Calculated properties

amorphous phase of InGaZnO$_{4}$ (270 K/ps quench), O atom (bonded to 1 Ga and 2 Zn; to 1 In, 1 Ga and 2 Zn without the defect; 2.08 Å from the defect) at interstitial H (charge -1; as a hydroxyl; nearest metals Zn at 2.5 Å, Ga at 2.8 Å, In at 2.9 Å, Zn at 3.0 Å and Ga at 3.1 Å) / LAK on r2SCAN geometries (remark: such values missed their lab check; a learned potential made the glass; metals trap two of the electrons, and in HSE06 such forms are almost never as stable as charge +1; includes a lasting rearrangement of the glass) / ¹⁷O NMR quadrupolar coupling parameter C_Q -3.81 MHz